Simulation summary

ordered WTe1.25Se0.75, 2D sheet by PBE (remark: doubtful) → electron affinity 3.4 eV
alpha-Bi, (11-20) surface plane, 6.9 Å film by PBEsol → electron affinity 4.2 eV
ordered Zr0.5Ti0.5O2 (space group C2/m, monoclinic), (100) surface plane, 5.1 Å film by revPBE → electron affinity 3.1 eV
CdHgZnS3 (space group Imm2, orthorhombic), (010) surface plane, 7.9 Å film by PBE+D3(BJ) → electron affinity 4.3 eV
SnPb3O4, 2D sheet by r²SCAN+rVV10 (remark: doubtful) → electron affinity 2.5 eV
α-cristobalite SiO2 (space group P41212, tetragonal), (100) surface plane, 7.6 Å film by revTPSS → electron affinity 2.1 eV [observed: SiO2 (amorphous): electron affinity 0.9 eV (298 K)]
antifluorite Na2Te, (111) surface plane, 8.2 Å film by PBE0@PBE → electron affinity 1.3 eV
HgTe, (110)-oriented film, about 14 Å thick by HSE06@PBE → electron affinity 4.6 eV
MoW2S3Te3, 2D sheet by r²SCAN+D3(BJ) (remark: doubtful) → electron affinity 4.7 eV
GeSi3 (space group C2/m), (001) surface, 20.0 Å film, hydrogen-capped by r2SCAN → electron affinity 3.8 eV
LaZnSbO (space group P4/nmm, tetragonal), (100) surface plane, 8.5 Å film by PBE → electron affinity 2.5 eV
B4N3P (space group Cm), (010) surface, 5.4 Å film by PBEsol → electron affinity 3.2 eV